Calculated properties

DD-RSH-CAM run on chalcopyrite AgGaS2 (I-42d), Ag on Ga's site (remark: further charges may be stable) finished: 300 K emission peak width (FWHM) for capture of a VBM hole by the -2 charge state = 0.24 eV
r²SCAN+rVV10 with HSE06 band edges run on CsSmSiS₄ (P2₁2₁2₁, orthorhombic), Co substituting for Sm finished: PL FWHM (300 K, electron capture, initial charge 0) = 0.48 eV